Simulation summary

| compound | space group | system | functional | remark | result |
|---|---|---|---|---|---|
| GaAl7N8 | No. 8 | Sb at the Ga position, ordered alloy | r²SCAN | - | no. of unpaired electrons for defect charge +2 0.0; no. of unpaired electrons for defect charge +1 1; no. of unpaired electrons for defect charge 0 0.0; no. of unpaired electrons for defect charge -1 1; no. of unpaired electrons for defect charge -2 0.0; Sb local moment for q = +1 (PAW sphere) 0.15 μB |
| ferroelectric LiTaO3 | R3c | interstitial Zn | r²SCAN | a lower state may be missing | no. of unpaired electrons for defect charge +1 1 |
| zircon-type hafnium(IV) silicate | - | C interstitial defect | r²SCAN | the spin is unsure; a lower state may be missing | no. of unpaired electrons for defect charge +4 0.0; no. of unpaired electrons for defect charge +2 0.0; no. of unpaired electrons for defect charge 0 0.0; no. of unpaired electrons for defect charge -1 1; no. of unpaired electrons for defect charge -2 0.0; C local moment for q = -1 (PAW sphere) 0.31 μB |
| GeSi3 | P-4m2 | Cd on Si's site, an ordered alloy, on the 2g site with 2 Si + 2 Ge neighbours at a mean 2.38 Å | r²SCAN | - | no. of unpaired electrons for defect charge -1 1; no. of unpaired electrons for defect charge -2 0.0; Cd local moment for q = -1 (PAW sphere) 0.05 μB |
| YAl3N4 | Cm | Cu on Y's site, an ordered alloy | r²SCAN | the spin is unsure | no. of unpaired electrons for defect charge +4 0.0; no. of unpaired electrons for defect charge 0 2; no. of unpaired electrons for defect charge -1 1; no. of unpaired electrons for defect charge -2 0.0; Cu local moment for q = 0 (PAW sphere) 0.67 μB; Cu local moment for q = -1 (PAW sphere) 0.48 μB |
| tetragonal lead(II) titanate | No. 99 | Si interstitial defect | r²SCAN | a lower state may be missing | no. of unpaired electrons for defect charge +4 0.0; no. of unpaired electrons for defect charge +3 1 |
| beta-gallium sesquioxide | No. 12 | Zn at the Ga position, Wyckoff position 4i, 4-fold coordinated by O, average bond length 1.85 Å | r²SCAN | - | no. of unpaired electrons for defect charge 0 1; no. of unpaired electrons for defect charge -1 0.0 |
| 2H-molybdenum(IV) selenide | No. 194 | In at the Mo position | r2SCAN+rVV10 | the spin is unsure | no. of unpaired electrons for defect charge +1 0.0; no. of unpaired electrons for defect charge -2 1; In local moment for q = -2 (PAW sphere) 0.00 μB |
| alpha-beryllium monoxide | - | Si interstitial defect | r²SCAN | the spin is unsure; a lower state may be missing | no. of unpaired electrons for defect charge +4 0.0; no. of unpaired electrons for defect charge +2 0.0; no. of unpaired electrons for defect charge 0 0.0; no. of unpaired electrons for defect charge -1 1; no. of unpaired electrons for defect charge -2 0.0; no. of unpaired electrons for defect charge -4 0.0 |
| cuprite (red copper oxide) | - | N interstitial defect | r²SCAN | the spin is unsure; a lower state may be missing | no. of unpaired electrons for defect charge +1 2; no. of unpaired electrons for defect charge 0 1; no. of unpaired electrons for defect charge -2 1 |
| HfO2 | Pca21 | La on Hf's site | r²SCAN | - | no. of unpaired electrons for defect charge +1 0.0; no. of unpaired electrons for defect charge 0 1; no. of unpaired electrons for defect charge -1 0.0 |
| zincblende boron monophosphide | No. 216 | Ge at the P position | r²SCAN | - | no. of unpaired electrons for defect charge 0 1; no. of unpaired electrons for defect charge -1 0.0; Ge local moment for q = 0 (PAW sphere) 0.07 μB |
| YAG (Y3Al5O12) | Ia-3d | interstitial Mo | r²SCAN | the spin is unsure; a lower state may be missing | no. of unpaired electrons for defect charge 0 0.0; Mo local moment for q = +5 (PAW sphere) 0.81 μB; Mo local moment for q = +4 (PAW sphere) 1.56 μB; Mo local moment for q = +3 (PAW sphere) 2.36 μB; Mo local moment for q = +2 (PAW sphere) 1.56 μB; Mo local moment for q = +1 (PAW sphere) 0.84 μB |
| IGZO | No. 160 | Pb at the Zn position | r²SCAN | - | no. of unpaired electrons for defect charge +2 0.0; no. of unpaired electrons for defect charge +1 1; no. of unpaired electrons for defect charge 0 0.0; Pb local moment for q = +1 (PAW sphere) 0.18 μB |
| carbon | No. 227 | substitutional Pb | r²SCAN | - | no. of unpaired electrons for defect charge +1 1; no. of unpaired electrons for defect charge 0 0.0; Pb local moment for q = +1 (PAW sphere) 0.12 μB |
| BN | F-43m | Sb on B's site | r²SCAN | - | no. of unpaired electrons for defect charge +2 0.0; no. of unpaired electrons for defect charge +1 1; no. of unpaired electrons for defect charge 0 0.0; Sb local moment for q = +1 (PAW sphere) 0.20 μB |